Simulation summary

formula; symmetry; case; method; remark; result
B1 C1 W4; P2/c; ε_biax = -0.75% in the (100) plane; PBEsol; -; "density of states within about 0.4 eV of the Fermi level 0.434 states/eV per atom; energy relative to the unstrained cell 2.423 meV/atom; mean in-plane stress, positive in tension -3.841 GPa"
Mg2HfZrRh2Ga2; P-4m2; P-4m2 order with 67% unlike pairs; PBEsol; -; "density of states within about 0.4 eV of the Fermi level 0.542 states/eV per atom; energy relative to the P-4m2 order with 100% unlike pairs 49.76 meV/atom"
Ba1 Mn2 N3; Cmcm; -; LAK; -; density of states within about 0.4 eV of the Fermi level 0.504 states/eV per atom
TaMnSe5; P21/m; spins ferromagnetic; HSE06; -; "density of states within about 0.4 eV of the Fermi level 0.157 states/eV per atom; spin polarisation near the Fermi level 58.27 %; largest spin moment on one atom 4.035 μB"
Al5 Co1 Rh2 W2; P1; P1 site ordering; r2SCAN+rVV10; -; density of states within about 0.4 eV of the Fermi level 0.414 states/eV per atom
Ni3 Pt1; I4/mmm; spin-polarized, FM; PBEsol+SOC; -; "density of states within about 0.4 eV of the Fermi level 1.537 states/eV per atom; largest spin moment on one atom 0.625 μB; largest orbital moment on one atom, in size 0.085 μB"
As4 Nb3 Se4 Ta1; C2; at p = 10 GPa; OFR2; -; density of states within about 0.4 eV of the Fermi level 0.592 states/eV per atom
Sb2 Sc3 Te1; C2/m; C2/m site ordering; PBEsol; doubtful: it relaxed to a cell whose proportions differ from the given one's by over 8%; "density of states within about 0.4 eV of the Fermi level 0.433 states/eV per atom; energy relative to the Immm order 0.439 meV/atom"